{"formula": "Hf2CN4", "sg": "P-3m1", "case": "+3% biaxial strain in the (0001) plane", "xc": "r2SCAN", "volume per atom [Å³ per atom]": 12.8}
{"formula": "W3Se2Te4", "sg": "P3m1", "case": "uniaxially strained by -1.6% along [1-100]", "xc": "r2SCAN+rVV10", "average strain perpendicular to the loading direction [%]": 0.268}
{"formula": "NiV2TiSi2", "sg": "R-3m", "case": "-4.5% (0001) biaxial strain", "xc": "PET-OMat-S (machine-learned potential)", "volume per atom [Å³ per atom]": 14.9}
{"formula": "Ni2MnTa", "sg": "I4/mmm", "xc": "r2SCAN", "density of states within about 0.2 eV of the Fermi energy [states/eV per atom]": 0.634, "average Fermi velocity [10⁵ m/s]": 4.123, "spin polarization near E_F [%]": -55.09, "maximum spin magnetic moment on a single atom [μB]": 3.074}